Simulation summary

orthorhombic AgAlTeSe [I2_12_12_1, no. 24] | r²SCAN+rVV10 | main component V_zz of the EFG tensor at Ag: 3.78 ×10²¹ V/m² | EFG asymmetry (Ag): 0.42 | main component V_zz of the EFG tensor at Al: -0.166 ×10²¹ V/m² | EFG asymmetry (Al): 0.87 | Al NQCC (absolute value): 0.587 MHz | position of the highest-frequency peak in the aluminum NQR spectrum: 0.158 MHz
cubic SrPdGe [P2_13, no. 198] | DFT (r2SCAN) (remark: metallic, and in good metals electrons carry most of the heat) | Pugh ratio (K/G): 3.79 | speed of sound (longitudinal): 3.89 km/s | transverse wave speed c_T: 1.72 km/s | average speed of sound: 1.94 km/s | Debye temperature: 199 K | κ_L,min: 0.49 W/(m·K)